Calculated properties

r2SCAN meta-GGA run on KPtGa6 (P4/mmm), (100) surface finished: surface energy = 0.75 J/m2